* KGeO6I (11-20) (space group P312, no. 149), film 10.1 angstroms in thickness: DFT (LDA) computed band gap 1.25 eV